Compound, Symmetry, Method, Result
SnPbGe2Se4, Pm, rVV10, orientationally averaged effective hole mass (harmonic average) 0.356 m_0; Voigt–Reuss–Hill shear modulus 14.52 GPa; VRH Young's modulus 37.41 GPa; highest Γ-point phonon frequency of the simulation cell 201.7 cm-1; Poisson's ratio (Voigt–Reuss–Hill average) 0.288
AlGaS3, R3c, SCAN, orientationally averaged effective hole mass (harmonic average) 0.619 m_0